MACE-MPA-0 (machine-learned potential) run on Al5Co6Fe [C2/m, No. 12], Hg-on-Al substitution (HgAl) (site 3 of 3), site fraction 1/15 finished: energy of substitution = 3.07 eV
MACE-MPA-0 (machine-learned potential) run on Cu3LaS3 [R-3, No. 148], Bi-on-S substitution (BiS), site fraction 1/12 finished: energy of substitution = 2.45 eV